Computed values

crystal	space group	method	result
AcAsO$_4$	P2$_1$/c	r²SCAN	V$_{zz}$ at the Ac nucleus 24.7 ×10²¹ V/m²; Ac quadrupolar asymmetry parameter η$_Q$ 0.47; V$_{zz}$ at the As nucleus -3.27 ×10²¹ V/m²; As quadrupolar asymmetry parameter η$_Q$ 0.53; abs(C$_Q$) for As 24.6 MHz; highest nuclear quadrupole resonance frequency of arsenic 12.9 MHz
CrSO$_4$·5H$_2$O	P-1	r2SCAN+U+rVV10	nearest-neighbour H–O distance 0.97 angstrom; nearest-neighbour S–O distance 1.48 angstrom; nearest-neighbour Cr–O distance 2.02 angstrom